Calculated properties

[r2SCAN+rVV10] adsorbate-free Ni(111), surface Ni atom (bonded to 12 Ni; 2.0 Å below the surface's top heavy atom; one of 16 alike): minimum Ni–Ni bond length = 2.44 Å, Ni-Ni bond length (max) = 2.45 Å